Formula; Space group; Case; Functional; Remark; Result
K2CdBr2Cl2; C2/m, monoclinic; -; DFT (LDA); -; lowest optical phonon at the zone centre (negative if imaginary) 58.38 cm⁻¹
LaAgO; P4/nmm; -; WC; -; lowest optical phonon at the zone centre (negative if imaginary) 46.80 cm⁻¹
corundum V2O3; -; (11-20)-plane biaxial strain: -1%; PET-OMat-S (machine-learned potential); doubtful: it relaxed to a cell whose proportions differ from the given one's by over 8%; lowest optical phonon at the zone centre (negative if imaginary) 210.6 cm⁻¹
In4GaN3As2; R3m, rhombohedral; -; DFT-r2SCAN; -; lowest optical phonon at the zone centre (negative if imaginary) 28.30 cm⁻¹
ZrAgCu4; F-43m; -; EAM (force field); -; lowest optical phonon at the zone centre (negative if imaginary) 80.83 cm⁻¹
Al2PSb; Pmc21; +1% biaxial strain in the (001) plane; DFT-r2SCAN; -; "lowest optical phonon at the zone centre (negative if imaginary) 59.18 cm⁻¹; mean lattice thermal conductivity at 300 K 30.49 W/(m K); mean lattice thermal conductivity at 300 K with a single isotope of each element 31.00 W/(m K)"
YZrZn6; P-6m2, hexagonal; -; DFT-PBEsol; -; lowest optical phonon at the zone centre (negative if imaginary) 41.62 cm⁻¹
Ru3CN2; Amm2, orthorhombic; -; DFT-r2SCAN; -; lowest optical phonon at the zone centre (negative if imaginary) -115.6 cm⁻¹